formula; method; remark; ETS − EIS, with the reactants adsorbed separately as the initial state [eV]
surface step H2O* + I* → HI* + OH* on the Co/Si-terminated (110) face of CoSi2; optB88-vdW//rev-vdW-DF2; the same calculation in rev-vdW-DF2 missed its lab check; 0.55
reaction Hf(N(CH3)2)2* + H* → Hf(N(CH3)2)* + HN(CH3)2* on Hf/N-terminated HfN(100); rev-vdW-DF2; "this method missed its lab check; the saddle is only one stage's, and another may be higher; a much lower path may exist; DFT didn't follow the whole path"; 2.44
reaction ZrCpCl3* + H* → ZrCpCl2* + HCl* on Si-terminated ZrSi2(021) (axes c < a < b); rev-vdW-DF2; "this method missed its lab check; the barrier may be too low, as DFT didn't follow the whole path"; 1.90
RhCl(PF3)2(a) + BH2(a) → Rh(PF3)2(a) + BH2Cl(a) on a Rh(100) surface; RPBE//rev-vdW-DF2; "a bond is so stretched that an adsorbate may be little more than its pieces; only an estimate, as no saddle converged; further bonds break past the saddle; the top lies below the separated reactants or products"; 0.71